| crystal | space group | system | theory | result |
|---|---|---|---|---|
| Be1 N2 Ti1 | Pna2$_{1}$ | - | r2SCANh | net magnetic moment μ 0.00 μ_B/atom |
| Bi4 In1 Mg5 | P-3m1 | (01-13) face | r2SCAN+rVV10 | surface energy 0.49 J m-2 |
| C1 In1 Ta2 | R-3m | (0001) face | r2SCAN | surface energy 0.64 J m-2 |
| I2 O9 Zn3 | R3 | - | r2SCAN | ΔE$_{f}$ -0.82 eV/atom |
| CoPt | Cmcm | - | r2SCAN | bulk modulus B$_{0}$ 233 GPa |
| Ba1 Cu1 S3 Tm1 | P2$_{1}$/m | - | r2SCAN | V/N 23.7 Å³/atom |
| ZrTiN2 | R-3m | - | r2SCAN | V/N 11.0 Å³/atom |
| La5 Te3 | P6$_{3}$/mcm | - | r2SCAN+rVV10 | {0001} Wulff area fraction 0.0 % |
| C41 Si39 | C2 | - | r2SCAN | ΔE$_{f}$ -0.25 eV/atom |
| O12 Tl2 W3 | C2/c | - | r2SCAN+U | bulk modulus B$_{0}$ 61 GPa |
| Ag1 Pb2 Tl2 | P4bm | ISPIN = 1 | r2SCAN | ΔE$_{f}$ 0.06 eV/atom |
| In4 S3 Se3 | I4$_{1}$md | - | r2SCAN+rVV10 | V/N 25.0 Å³/atom |
| Al1 Bi1 Mg2 Mo6 O24 | R3 | - | HSE06 | calculated E$_{g}$ 3.13 eV |
| Al4 Au3 Pd3 Zn2 | P-3m1 | - | r2SCAN | ΔE$_{f}$ -0.55 eV/atom |
| Bi3 K1 O5 | Pc | - | r2SCAN | ΔE$_{f}$ -1.31 eV/atom |
| Mg1 N3 Ti2 | Immm | (130) face, slab: large | r2SCAN | ΔE_H* (r2SCAN) 0.27 eV |